According to DD-RSH-CAM, N on O's site in monoclinic HfO2 (P21/c) (on the 4e site with 3 Hf + 1 O neighbours at a mean 2.19 Å) has a nearest-neighbour N–Hf distance, charge state -1 of 1.99 Å and a displacement of N from the lattice site in charge state -1 of 0.02 Å.